compound  symmetry  method  calculated band gap [eV]
VW2AlC2  P6_3/mmc, #194  TASK  0.00
C2H6Cd  P2_1/c, #14  DD-RSH-CAM  6.32